Calculated properties

According to LDA (VWN), ordered Mg$_{1.5}$Zn$_{0.5}$Au (space group P4/mmm, No. 123) has a density of states within about 0.2 eV of the Fermi energy of 0.278 states/eV per atom.
At the r²SCAN level, InAl$_{5}$As$_{6}$ (space group C222, No. 21) shows a lattice parameter along the a axis of 5.745 Å, a unit-cell parameter b of 17.23 Å, a unit cell dimension c of 5.745 Å, a density of 4.085 g/cm3 and an average nearest-neighbor distance ⟨d$_{NN}$⟩ of 2.472 Å.